Computed values

Compound & System & Method & Remark & E(0/-1) − E$_{v}$, 1L-MoS$_{2}$ [eV] \\
\hline
an S vacancy with added 2 F near the interface of amorphous HfO2 on monolayer MoS2 & 1.5 Å into the monolayer MoS2 from interface 1 & HSE06+D3(BJ) & one site in one model; this method missed its lab check & 1.42 \\